Computed values

We ran LAK on r²SCAN geometries on a Ga atom (bonded to 4 O at 1.81 to 1.88 Å) (the higher in coupling of 2 such) in amorphous In-Ga oxide (In:Ga = 1:2) (defect-free, quenched sample 1) (remark: such values missed their lab check; a learned potential made the glass) and found that its ⁷¹Ga QCC (C_Q) is -11.4 MHz.